First-principles data

When TaNb3S8 (space group P2/m) is calculated with SevenNet-l3i5 (machine-learned potential), the E_form is -0.86 eV atom⁻¹.
We ran HSE06 hybrid DFT on Ba2HfPbO6 (space group P4/mmm, no. 123) (+2.4% [001] uniaxial strain, lateral dimensions fixed) and found that its calculated lowest direct band-gap energy E_dir is 1.616 eV.
When Pb2RuSnO6 (space group C2/m) is calculated with DFT (PBE), the magnetization M is 0.20 μB per atom.
When Al3GaP4 (space group Cm, no. 8) (+1.2% uniaxial strain parallel to [010]) is calculated with DFT (PBEsol), the volume per atom is 20.5 Å^3/atom.
When InAlSb2 (space group R3m, no. 160) ((0001)-plane biaxial strain: +1.5%) is calculated with PW91, the volume per atom is 33.5 Å^3/atom.
We ran DFT (PBE) on Li2TaNbO6 (space group R3, no. 146) (+1.5% biaxial strain parallel to (0001), zero out-of-plane strain) and found that its average nearest-neighbour interatomic distance is 1.976 Å, its smallest first-neighbour distance of lithium is 2.185 Å and its maximum distance from Li to its first-shell neighbors is 2.363 Å.
We ran HSE06@PBE on Na3LiZn2S4 (space group Imm2, no. 44) and found that its calculated E_gap is 2.58 eV.
When Al2SeS (space group R3m, no. 160) is calculated with PBE+D3(BJ), the bulk modulus B_0 is 32 GPa.